{"compound": "SnMgO3", "space_group": "#161", "method": "HSE06", "remark": "doubtful: it includes the strain energy of another functional's geometry", "formation enthalpy [eV atom⁻¹]": -2.13}
{"compound": "TiTa2C3", "space_group": "#139", "method": "HSE06", "remark": "doubtful: it includes the strain energy of another functional's geometry", "formation enthalpy [eV atom⁻¹]": -0.87}